1. Tl4TiS4 in P21/c, monoclinic: r2SCAN+rVV10 shear modulus of elasticity 10 GPa, tensile modulus 26 GPa
2. AlV2Se4 in P21/m, monoclinic: r2SCAN+rVV10 bulk modulus B 47 GPa
3. CsRb3InHf2ZrSbO12 in P3m1: r²SCAN net magnetization 0.00 μB/atom
4. Rb2PdGeO4 (001) surface in P-1, triclinic: r²SCAN E_vac − E_VBM 3.52 eV